DFT results

DD-RSH-CAM+SOC run on lanthanum fluorosulfide (LaSF) (P6_3/mmc) finished: calculated band gap = 3.46 eV [expt.: LaSF (tetragonal, PbFCl type, P4/nmm): optical gap = 3.0 eV (diffuse reflectance)]
r2SCAN meta-GGA run on L12 NbRu3 (Pm-3m), under biaxial strain of -2.4% in the (111) plane finished: lattice parameter a = 3.831 Å, ρ = 11.71 g/cm³, mean NN distance = 2.672 Å, shortest Nb–neighbor distance in the first coordination shell = 2.672 Å, largest Nb–ligand distance in the first coordination shell = 2.745 Å, strain along the (111) plane normal = 1.582 %
GGA-PBEsol run on ordered Mg0.5Hg0.5S (P3m1), uniaxial [1-100] strain of +2.25% finished: strain energy per atom = 1.790 meV/atom, tension-positive uniaxial stress = 1.099 GPa
EAM (force field) run on AgAl2Co4Cu (Cmmm), +4.5% (001) biaxial strain, out-of-plane dimension fixed finished: strain energy per atom = 45.88 meV/atom, average in-plane normal stress (+ tensile, − compressive) = 11.58 GPa
TASK run on Ir2MgTa (Fm-3m) finished: density of states within about 0.2 eV of the Fermi energy = 0.807 states/eV per atom, average electron speed at the Fermi level = 3.757 10⁵ m/s
PET-MAD-S 1.6 (machine-learned potential) run on Cu4Ga2Zr3 (P-62m) finished: volume = 15.9 A^3/atom
PBEsol0 run on Cl6GeNa2Sn (R3), uniaxial [1-100] strain of -0.5% finished: calculated lowest direct bandgap = 5.354 eV
GGA-PBEsol run on Pt3Ni3Ge2Si (P-62m) finished: resistivity ρ at 300 K = 24.0 μΩ cm
SevenNet-0 (machine-learned potential) run on CsF6KP (P3m1) finished: ΔEf = -2.63 eV per atom
HSE06 hybrid DFT run on Cd3HgSTe3 (Pm), pressure: 1.5 GPa finished: lattice parameter a = 7.319 Å, b lattice parameter = 4.466 Å, lattice parameter c = 7.750 Å, ρ = 6.246 g/cm³, mean NN distance = 2.672 Å, shortest S–neighbor distance in the first coordination shell = 2.552 Å
PET-OMat-S (machine-learned potential) run on AlAsGa3N3 (P3m1), +3.6% shear, axes [1-100] and [11-20] finished: strain energy per atom = 3.218 meV/atom, tangential stress = 2.074 GPa
TM run on BP2Ru3Sc3 (P-62m) (remark: doubtful: it includes the strain energy of another functional's geometry) finished: ΔEf = -1.10 eV per atom